DFT-PBEsol predicts that Al1 Mn2 S8 V3 (R-3m, No. 166) has a N(E) within ~0.4 eV of E_F of 0.555 states/eV per atom, a spin polarization P close to the Fermi level of -68.36 % and a largest local magnetic moment (spin contribution) of 3.707 μB.
DFT-PBEsol predicts that Ag12Zn3Sn (P4/mmm) has a N(E) within ~0.4 eV of E_F of 0.260 states/eV per atom.
r²SCAN+SOC gives Co1 Ni2 Si8 V1 (R-3m, No. 166) (at 6 GPa) a N(E) within ~0.4 eV of E_F of 0.307 states/eV per atom.
HLE17 gives Ba3 Mn1 O6 Sb2 (P-3m1, No. 164) a N(E) within ~0.4 eV of E_F of 0.225 states/eV per atom, a spin polarization P close to the Fermi level of 13.41 % and a largest local magnetic moment (spin contribution) of 4.553 μB.
HSE06+D3(BJ) predicts that S3 Se5 V1 Zr3 (P3m1, No. 156) (remark: doubtful: the average over energy may be far from the value at the Fermi level itself, and can even change the other way) has a N(E) within ~0.4 eV of E_F of 0.139 states/eV per atom.
HSE12 gives Mn3 N1 P1 (Cmcm, No. 63) (treated as non-magnetic) a N(E) within ~0.4 eV of E_F of 0.390 states/eV per atom and an energy referenced to the solution from a ferromagnetic initial guess of 2422 meV per Mn atom.
DFT-HSE06 predicts that Ta2Ni3PdAu2 (Ibam) (Ibam order with 25% unlike pairs) has a N(E) within ~0.4 eV of E_F of 0.485 states/eV per atom.
DFT-HSE06 gives Co1 Fe10 Pd1 (P-1, No. 2) a N(E) within ~0.4 eV of E_F of 0.388 states/eV per atom, a spin polarization P close to the Fermi level of -43.77 % and a largest local magnetic moment (spin contribution) of 3.176 μB.
DFT-PBEsol gives Li6 Lu1 Se8 (Fm-3m, No. 225) a N(E) within ~0.4 eV of E_F of 0.922 states/eV per atom.
TASK predicts that Nb2 O5 Sr1 (Cmmm, No. 65) has a N(E) within ~0.4 eV of E_F of 0.198 states/eV per atom.
DFT (LDA) predicts that Pt2Ag5Au5 (Pmmm) has a N(E) within ~0.4 eV of E_F of 0.393 states/eV per atom.
DFT-PBEsol gives Cr6 V7 (R-3m, No. 166) (+1.5% biaxial strain parallel to (0001)) (remark: doubtful: the average over energy may be far from the value at the Fermi level itself, and can even change the other way) a N(E) within ~0.4 eV of E_F of 1.032 states/eV per atom.
DFT-HSE06 gives Fe8 Mn1 Pd1 Pt2 (Amm2, No. 38) (strained +2.25% in shear between [001] and [010]) (remark: not the ground state; doubtful: the cells may differ in a second way, such as a distortion that only some of them made, so their differences needn't come from the stated change) a N(E) within ~0.4 eV of E_F of 0.360 states/eV per atom.
DFT-PBEsol gives Ni2Pd4Cu3In3 (P3m1) (at 9 GPa) (remark: doubtful: the average over energy may be far from the value at the Fermi level itself, and can even change the other way) a N(E) within ~0.4 eV of E_F of 0.510 states/eV per atom.
MS1 predicts that BiTe (bismuth monotelluride) (Fm-3m, No. 225) has a N(E) within ~0.4 eV of E_F of 0.724 states/eV per atom.
v2-sregTM predicts that CrV2MoN4 (P-3m1) (P-3m1 order with 9% unlike pairs) has a N(E) within ~0.4 eV of E_F of 0.474 states/eV per atom.
DFT-PBEsol predicts that Al5 Co2 (P6₃/mmc, No. 194) ((11-20)-plane biaxial strain: +1.6%, cell clamped out of plane) has a N(E) within ~0.4 eV of E_F of 0.295 states/eV per atom, a total energy per atom referenced to zero strain of 6.702 meV per atom and an average in-plane normal stress (+ tensile, − compressive) of 4.838 GPa.
DFT-PBEsol gives Co1 Mn5 Sn6 (Immm, No. 71) a N(E) within ~0.4 eV of E_F of 0.628 states/eV per atom, a spin polarization P close to the Fermi level of -34.19 % and a largest local magnetic moment (spin contribution) of 2.291 μB.
DFT-PBEsol predicts that Cd5SnSe4Te2 (Pmm2) has a N(E) within ~0.4 eV of E_F of 0.327 states/eV per atom.
mTASK gives Fe2 Nb1 P2 Zr1 (Pmn2₁, No. 31) (strained +1.5% in shear between [001] and [010]) (remark: doubtful: the average over energy may be far from the value at the Fermi level itself, and can even change the other way) a N(E) within ~0.4 eV of E_F of 0.531 states/eV per atom.
DFT-PBEsol gives Co2 Ga1 Hf1 (P4₂/mmc, No. 131) a N(E) within ~0.4 eV of E_F of 0.707 states/eV per atom, a spin polarization P close to the Fermi level of 4.30 %, a largest local magnetic moment (spin contribution) of 0.414 μB, a magneto-crystalline anisotropy energy per atom (positive values indicate an easy axis) of 0.036 meV per atom, a magneto-crystalline anisotropy energy (MAE) per volume (positive values favour an easy axis) of 0.441 MJ/m³ and an orbital moment m_orb of the most strongly magnetic element of 0.017 μB.
v2-sregTM gives Fe2 Ge1 Sb1 Zr2 (I-42d, No. 122) (↑↓↑↓ spin stacking of (001) planes) a N(E) within ~0.4 eV of E_F of 0.731 states/eV per atom and a largest local magnetic moment (spin contribution) of 1.597 μB.
DFT-r2SCAN gives Co1 Ni5 O8 (F-43m, No. 216) (remark: doubtful: the cells may be in different spin or electronic states, so their differences needn't come from the stated change) a N(E) within ~0.4 eV of E_F of 0.802 states/eV per atom, a spin polarization P close to the Fermi level of 23.52 % and a largest local magnetic moment (spin contribution) of 2.357 μB.
rev-vdW-DF2 gives Pt3 S3 Se1 Te4 Ti1 (Cm, No. 8) (+1.6% biaxial strain parallel to (100)) a N(E) within ~0.4 eV of E_F of 0.339 states/eV per atom, a total energy per atom referenced to zero strain of 4.289 meV per atom and an average in-plane normal stress (+ tensile, − compressive) of 1.868 GPa.